DFT results

In4PAsSb2 (I-42m) by BEEF-vdW => theoretical highest occupied to lowest unoccupied eigenvalue gap 0.000 eV
Al$_6$Cu$_3$Co(11-20) slab (P3m1, trigonal), film 8.1 angstroms in thickness by r²SCAN => density of states N(E) averaged over approximately E$_F$ ± 0.2 eV 0.301 states/eV per atom
V5Al (Cmmm), (100) surface, 6.4 Å film by r2SCAN+D3(BJ)-ATM => γ$_{surf}$ 2.91 J m-2
WMoSe2Te2 (C2/m), sheet, 1 layer by HSE06+D3 (remark: doubtful) => ionization potential 5.79 eV
Al$_6$Cu$_2$AgNi (Cm, monoclinic) by PBEsol => mean atomic volume 14.9 Å3/atom
Al$_2$GaCuIr$_2$Ti$_3$ (Amm2, orthorhombic) by r²SCAN => mean atomic volume 14.8 Å3/atom
Ca$_6$Si$_2$SO (C2/m, monoclinic) by PBEsol+D3 => hole conductivity effective mass (directional harmonic mean) 0.187 m_e, G$_H$ 24.12 GPa, E$_{VRH}$ 62.85 GPa, Poisson's ratio (Hill) 0.303, v$_L$ (polycrystal) 5.885 km s⁻¹, transverse wave speed c$_T$ in a polycrystalline solid 3.130 km s⁻¹
Nb$_2$B$_3$ (C2/c, monoclinic), substitutional Al on the B site (site 1 of 3), substitution level 1/30 by HSE06 => density of states N(E) averaged over approximately E$_F$ ± 0.4 eV 0.241 states/eV per atom
Al$_3$MgBa$_2$Ge$_4$ (C222, orthorhombic), substitutional Ga on the Al site (5-fold site), substitution level 1/9 by HSE06 => density of states N(E) averaged over approximately E$_F$ ± 0.4 eV 0.236 states/eV per atom
MgNb2Ir3 (P4/mmm), (110) surface, 8.3 Å film by PET-OMat-S (machine-learned potential) => γ$_{surf}$ 2.24 J m-2
W2S2TeSe (Imm2) by HSE06+D3(BJ) (remark: doubtful: it includes the strain energy of another functional's geometry) => ΔH$_{mix}$ relative to WSSe (P-6m2) and WSTe (P-6m2) 0.449 meV per atom
Nb2V3Mo2 (R-3m), (10-11) surface, 7.5 Å film by PBEsol => theoretical E$_g$ 0.00 eV